Task: estimate the r2SCAN result for ScPd₅Sb [P4/mmm] (on the lattice of ScPd5As).
Answer: intrinsic resistivity at 300 K 14 μΩ-cm